Calculated properties

| formula | space group | system | theory | result |
|---|---|---|---|---|
| Cu3NiCo2 | P3m1 | (11-20) surface plane, 6.2 Å film | vdW-DF-cx | density of states within about 0.2 eV of the Fermi level 0.980 states/eV per atom; spin polarisation near the Fermi level -67.35 %; largest spin moment on one atom 1.863 μB |
| Ca2MgPt7P3 | I-4m2 | neutral Ca vacancy, 26-atom cell | DFT (r2SCAN) | density of states within about 0.4 eV of the Fermi level 0.351 states/eV per atom |